DFT results

1. tetragonal Mn₂Ta₃ (space group P4/mmm, No. 123): r2SCAN meta-GGA ΔH_f -0.08 eV atom⁻¹